Computed values

SCAN gives FeAlNAs in P3m1 (remark: not the ground state) a density of states N(E) averaged over approximately EF ± 0.2 eV of 0.506 states/eV per atom, a mean Fermi speed of 3.336 10⁵ m/s, a spin polarization around the Fermi energy of -67.55 % and a largest atomic spin magnetic moment of 3.802 μ_B.
DFT-PBE gives GePd2Pt2Si3 in Pm, no. 6 a density of states N(E) averaged over approximately EF ± 0.2 eV of 0.251 states/eV per atom.
DFT (LDA) predicts that rock-salt tin antimonide in Fm-3m, no. 225 (uniaxially strained by +2% along [111]) (remark: doubtful: the k-mesh, or the interpolation on it, may be too coarse) has a density of states N(E) averaged over approximately EF ± 0.2 eV of 0.423 states/eV per atom and a mean Fermi speed of 14.02 10⁵ m/s.
r²SCAN+D3(BJ)-ATM predicts that umangite (Cu3Se2) has a density of states N(E) averaged over approximately EF ± 0.2 eV of 0.842 states/eV per atom.
DFT (LDA) gives PtCoO2 in R-3m (remark: doubtful) a density of states N(E) averaged over approximately EF ± 0.2 eV of 0.156 states/eV per atom and a mean Fermi speed of 6.593 10⁵ m/s.
DFT (LDA) gives Na2ScBiSb in P4/nmm a density of states N(E) averaged over approximately EF ± 0.2 eV of 0.807 states/eV per atom.
rSCAN predicts that CoO6RuV2 in R3, no. 146 (under biaxial strain of +1% in the (0001) plane) has a density of states N(E) averaged over approximately EF ± 0.2 eV of 0.488 states/eV per atom, a spin polarization around the Fermi energy of 99.75 % and a largest atomic spin magnetic moment of 2.472 μ_B.
DFT-PBEsol gives α-NiS in P63/mmc (+2% uniaxial strain along [1-100]) a density of states N(E) averaged over approximately EF ± 0.2 eV of 0.615 states/eV per atom, an E_strain of 1.125 meV per atom and a uniaxial stress (+ tensile, − compressive) of 1.556 GPa.
DFT-PBEsol predicts that AsInPt2 in Pmn2_1, no. 31 has a density of states N(E) averaged over approximately EF ± 0.2 eV of 0.298 states/eV per atom.
DFT-PBEsol gives Ta3W2C5 in C2/m (on the lattice of Ta3Nb2C5) a density of states N(E) averaged over approximately EF ± 0.2 eV of 0.367 states/eV per atom.
MS2 gives ReS2Te2W in P-6m2, no. 187 (pressure: 6 GPa) a density of states N(E) averaged over approximately EF ± 0.2 eV of 0.350 states/eV per atom.
DFT-PBE gives CoPd in P3m1, no. 156 (under biaxial strain of +2% in the (11-20) plane) a density of states N(E) averaged over approximately EF ± 0.2 eV of 1.217 states/eV per atom, a spin polarization around the Fermi energy of -63.51 %, a largest atomic spin magnetic moment of 2.010 μ_B, an E_strain of 9.257 meV per atom and an avg. in-plane stress (+ = tension) of 5.781 GPa. As measured, unstrained CoPd (phase not stated) has an ordered moment of 2 μB (for Co, neutron diffraction).
DFT-PBE gives CuAl in P-6m2 a density of states N(E) averaged over approximately EF ± 0.2 eV of 0.249 states/eV per atom, a mean Fermi speed of 8.407 10⁵ m/s, a Drude plasma energy ħω_p averaged over directions of 6.383 eV, a basal-plane Drude plasma energy ħω_p of 6.375 eV, an intraband plasma frequency ωp (E ∥ c) of 6.399 eV and a ρ × λ (directional average) of 12.36 10⁻¹⁶ Ω m².
DFT-PBEsol predicts that an isolated sheet of CdS3Sn (ε_biax = +0.75% in plane) has a density of states N(E) averaged over approximately EF ± 0.2 eV of 0.321 states/eV per atom.
DFT-PBEsol gives AgIn2Ni in Pmm2, no. 25 (pressure: 16 GPa) a density of states N(E) averaged over approximately EF ± 0.2 eV of 0.356 states/eV per atom and a mean Fermi speed of 7.631 10⁵ m/s.
DFT-PBEsol gives Co3PtSi4 in R3, no. 146 (strained +2.25% in shear between [11-20] and [0001]) a density of states N(E) averaged over approximately EF ± 0.2 eV of 0.432 states/eV per atom, an E_strain of 1.488 meV per atom and a shearing stress of 1.838 GPa.
rSCAN predicts that AgCuPt in Imm2, no. 44 (pressure: 3 GPa) has a density of states N(E) averaged over approximately EF ± 0.2 eV of 0.347 states/eV per atom and a mean Fermi speed of 7.632 10⁵ m/s.
DFT (LDA) gives As3In4N in R3m, no. 160 (under biaxial strain of +1.2% in the (10-10) plane) a density of states N(E) averaged over approximately EF ± 0.2 eV of 0.111 states/eV per atom, an E_strain of 2.361 meV per atom and an avg. in-plane stress (+ = tension) of 1.316 GPa.
DFT-PBEsol gives Br3Na2 in R-3c, no. 167 a density of states N(E) averaged over approximately EF ± 0.2 eV of 0.835 states/eV per atom.
DFT (LDA) gives NbS4W in Cm, no. 8 (under biaxial strain of +1% in the (100) plane) a density of states N(E) averaged over approximately EF ± 0.2 eV of 0.432 states/eV per atom.
DFT-PBE gives BCoFe in Fmmm, no. 69 a density of states N(E) averaged over approximately EF ± 0.2 eV of 0.721 states/eV per atom, a spin polarization around the Fermi energy of -26.03 % and a largest atomic spin magnetic moment of 1.969 μ_B.
LDA (VWN) gives C5Ta4W in I4/m, no. 87 (uniaxially strained by +1.5% along [001]) a density of states N(E) averaged over approximately EF ± 0.2 eV of 0.360 states/eV per atom.
LAK predicts that TaNb3N4 in Pmm2 (-1.5% biaxial strain in the (001) plane) has a density of states N(E) averaged over approximately EF ± 0.2 eV of 0.159 states/eV per atom.
DFT (LDA) gives GeSb2S4 in R-3m a density of states N(E) averaged over approximately EF ± 0.2 eV of 0.412 states/eV per atom.